Relaxed structures from a DFT study of cleavage through a sheet of In on Cu sites in the (100) plane of Cu (Fm-3m); 3.92 In per nm² or 1 per 4 primitive cells of the plane, neutral cell, cut between atomic planes 1.79 Å apart

They can include metastable forms, forms that only their symmetry keeps from distorting, and reference structures, such as a clean host or a free molecule. Many lattices were held, and may come from another functional. Learned potentials proposed many of the starting structures, and made any amorphous part.

A slab (31 Cu and 1 In atoms), relaxed in r2SCAN with the first 8 atoms held:
32
Lattice="5.0534 0 0 0 5.0534 0 0 0 25" pbc="T T F"
Cu 0 0 11.61
Cu 2.527 0 11.61
Cu 0 2.527 11.61
Cu 2.527 2.527 11.61
Cu 1.263 1.263 13.397
Cu 3.79 1.263 13.397
Cu 1.263 3.79 13.397
Cu 3.79 3.79 13.397
Cu 1.264 1.263 6.293
Cu 3.79 1.263 6.293
Cu 1.264 3.789 6.294
Cu 3.79 3.789 6.294
Cu 0 0 8.023
Cu 2.527 0 8.022
Cu 0 2.526 8.022
Cu 2.527 2.527 8.022
Cu 1.264 1.264 9.819
Cu 3.789 1.264 9.819
Cu 1.264 3.789 9.819
Cu 3.789 3.789 9.819
Cu 0 0 15.195
Cu 2.527 0.001 15.188
Cu 0 2.526 15.188
Cu 2.527 2.526 15.169
Cu 1.265 1.265 16.967
Cu 3.789 1.265 16.967
Cu 1.266 3.788 16.962
Cu 3.787 3.788 16.962
Cu 0 2.543 18.714
Cu 2.527 2.517 18.732
Cu 2.527 5.041 18.714
In 0 0.018 19.275

A periodic cell of the crystal with a sheet of the guest (Cu31In), relaxed in r2SCAN with its height free:
{"group": "P4/mmm", "cell": {"a": 5.053, "c": 14.624}, "sites": [["Cu", "1a", 0, 0, 0], ["Cu", "1c", 0.5, 0.5, 0], ["Cu", "1d", 0.5, 0.5, 0.5], ["Cu", "2e", 0, 0.5, 0.5], ["Cu", "2f", 0, 0.5, 0], ["Cu", "2g", 0, 0, 0.246], ["Cu", "2h", 0.5, 0.5, 0.2437], ["Cu", "4i", 0, 0.5, 0.2452], ["Cu", "8r", 0.2495, 0.2495, 0.1225], ["Cu", "8r", 0.2553, 0.2553, 0.3678], ["In", "1b", 0, 0, 0.5]]}
